First-principles data

SevenNet-l3i5 (machine-learned potential) predicts that SrCaRu₂O₆ in Imm2 (+1.5% uniaxial strain along [100], other dimensions held) has an energy relative to the unstrained cell of 1.948 meV/atom and a uniaxial stress, positive in tension of 3.371 GPa. Tersoff (force field) predicts that ordered Ge₀.₂₅Si₀.₇₅ in Cmcm (+1.5% uniaxial strain along [001]) has an energy relative to the unstrained cell of 2.059 meV/atom and a uniaxial stress, positive in tension of 2.141 GPa. GGA-PBE predicts that ordered W₀.₇₅Mo₀.₂₅O₃ in P4 (-2% biaxial strain in the (001) plane) has an energy relative to the unstrained cell of 4.638 meV/atom and a mean in-plane stress, positive in tension of -2.822 GPa. MACE-MPA-0 (machine-learned potential) predicts that Rh5B4 in P63/mmc (+2% uniaxial strain along [11-20]) has an energy relative to the unstrained cell of 2.028 meV/atom and a uniaxial stress, positive in tension of 2.960 GPa. GGA-PBEsol gives MgCdZnO₃ in P3m1 (+1% biaxial strain in the (0001) plane) an energy relative to the unstrained cell of 1.149 meV/atom and a mean in-plane stress, positive in tension of 1.379 GPa. Stillinger-Weber (force field) gives α-GaN (+1% biaxial strain in the (0001) plane, other dimensions held) an energy relative to the unstrained cell of 3.512 meV/atom and a mean in-plane stress, positive in tension of 4.819 GPa. DFT-LDA predicts that Hg2SSe in Cm (+2.4% biaxial strain in the (001) plane) has an energy relative to the unstrained cell of 5.847 meV/atom and a mean in-plane stress, positive in tension of 1.479 GPa. rigid-ion Morse (force field) predicts that Cu2O in Pn-3m (+1.5% uniaxial strain along [111]) has an energy relative to the unstrained cell of 0.486 meV/atom and a uniaxial stress, positive in tension of 0.789 GPa.